formula, case, method, remark, smallest-magnitude principal value of the ²⁹Si hyperfine tensor [MHz], ²⁹Si principal hyperfine coupling constant (intermediate in magnitude) [MHz], silicon-29 hyperfine interaction along the principal axis of strongest coupling [MHz]
beta-silicon carbide, "nearest-neighbor V(C)–P(Si) pair, 3C polytype, charge 0, spin 1/2, about Cs symmetry, nucleus: Si with 3 C at 1.88 to 1.98 Å, 3.03 Å from the atom with the most spin, mean of 2 alike", HSE06, the isotropic part lacks core polarization, -15.0, -20.2, -37.8